Computed values

Task: estimate the SevenNet-0 (machine-learned potential) result for tetragonal La₂Ni₃PtGe₄ (lanthanum nickel platinum germanide) (space group No. 115).
Answer: cell volume per atom 17.9 Å³/atom